{"compound": "zinc-blende GaAs", "space_group": "F-43m", "system": "Ga on As's site next to N on As's site, charge 0, spin 1, about Cs symmetry, nucleus: As with 4 Ga at 2.44 to 2.56 Å, 3.81 Å from the atom with the most spin, mean of 2 alike", "method": "r²SCAN on HSE06 geometries", "remark": "the ground state is unsure", "C_Q(⁷⁵As) [MHz]": 18.3, "Voronoi spin population of the atom [electrons]": 0.038}